formula & symmetry & system & functional & remark & result \\
\hline
diamond cubic elemental silicon & No. 227 & carbon–fluorine complex (C$_\text{Si}$–F$_\text{i}$), charge 0, spin 1/2, about Cs symmetry, nucleus: Si with 4 Si at 2.33 to 2.39 Å, 2.39 Å from the atom with the most spin, mean of 2 alike & HSE06 & this charge is never the stable one; probably depends on the cell's size & net spin on the atom (in its Voronoi cell) 0.043 electrons; net s spin on the atom (in its PAW sphere) 0.006 electrons; net p spin on the atom (in its PAW sphere) 0.005 electrons; net d spin on the atom (in its PAW sphere) 0.003 electrons \\
monoclinic HfO2 & P21/c & interstitial Fe, charge 0, spin 1, about C1 symmetry, nucleus: Fe with 3 O at 1.96 to 2.04 Å and 4 Hf at 2.55 to 2.75 Å, part of the defect and with the most spin & PBEsol on HSE06 geometries & - & net spin on the atom (in its Voronoi cell) 2.120 electrons \\
low quartz (silicon(IV) oxide) & - & fluorine at an interstitial site (F$_\text{i}$), charge 0, spin 1/2, about C1 symmetry, nucleus: Si with 4 O at 1.59 to 1.62 Å, 3.63 Å from the atom with the most spin & r²SCAN on HSE06 geometries & - & net spin on the atom (in its Voronoi cell) 0.006 electrons \\
β-trisilicon tetranitride & No. 176 & missing silicon atom (VSi), charge -1, spin 1/2, about C1 symmetry, nucleus: Si with 4 N at 1.69 to 1.75 Å, 1.69 Å from the atom with the most spin & DD-PBE0 on HSE06 geometries & - & net spin on the atom (in its Voronoi cell) 0.000 electrons \\
4H-carborundum & - & oxygen at an interstitial site (O$_\text{i}$), 4H polytype, charge -1, spin 1/2, about Cs symmetry, nucleus: Si with 4 C at 1.87 to 1.89 Å, 2.73 Å from the atom with the most spin, mean of 2 alike & DD-PBE0 on HSE06 geometries & this charge is never the stable one; probably depends on the cell's size & net spin on the atom (in its Voronoi cell) 0.053 electrons \\
anatase (titanium(IV) oxide) & - & substitutional yttrium on the titanium site (YTi), charge +1, spin 1, about D2d symmetry, nucleus: Y with 6 O at 2.14 to 2.33 Å, part of the defect, 2.33 Å from the atom with the most spin & PBEsol on HSE06 geometries & a lower, rearranged state exists & net spin on the atom (in its Voronoi cell) -0.002 electrons \\
zinc-blende SiGe & F-43m & vacancy of Ge, an ordered alloy, charge -2, spin 1, about D2d symmetry, nucleus: Ge with 4 Si at 2.41 to 2.51 Å, 2.51 Å from the atom with the most spin, mean of 4 alike & PBEsol on HSE06 geometries & a lower, rearranged state exists; the state is in doubt & net spin on the atom (in its Voronoi cell) 0.056 electrons \\
sinoite (disilicon dinitride oxide) & - & carbon–carbon complex (CN–CN), charge +1, spin 1/2, about C1 symmetry, nucleus: Si with 1 O at 1.61 Å, 2 N at 1.72 Å and 1 C at 1.87 Å, 1.87 Å from the atom with the most spin & DD-PBE0 on HSE06 geometries & this charge is never the stable one & net spin on the atom (in its Voronoi cell) 0.001 electrons \\
corundum (aluminum(III) oxide) & - & substitutional zirconium on the aluminum site (ZrAl), charge 0, spin 1/2, about C1 symmetry, nucleus: Zr with 6 O at 1.99 to 2.19 Å, part of the defect and with the most spin & r²SCAN on HSE06 geometries & - & net spin on the atom (in its Voronoi cell) 0.697 electrons \\